## NbVNi (Amm2)
r2SCAN results
σ_abs/V for a small spherical nanoparticle in water at λ = 400–700 nm: 10 μm²/μm³
σ_abs/V for a small spherical nanoparticle in water at λ = 700–1350 nm: 3.2 μm²/μm³

## La4IrPtAu2 (P2/m)
r2SCAN results
σ_abs/V for a small spherical nanoparticle in water at λ = 400–700 nm: 23 μm²/μm³
σ_abs/V for a small spherical nanoparticle in water at λ = 700–1350 nm: 4.1 μm²/μm³

## Nd3Cu4Ge4 (Immm)
r2SCAN results
σ_abs/V for a small spherical nanoparticle in water at λ = 400–700 nm: 12 μm²/μm³
σ_abs/V for a small spherical nanoparticle in water at λ = 700–1350 nm: 4.9 μm²/μm³

## Sc3Zn5 (I4/mmm)
r2SCAN results
σ_abs/V for a small spherical nanoparticle in water at λ = 400–700 nm: 15 μm²/μm³
σ_abs/V for a small spherical nanoparticle in water at λ = 700–1350 nm: 6.2 μm²/μm³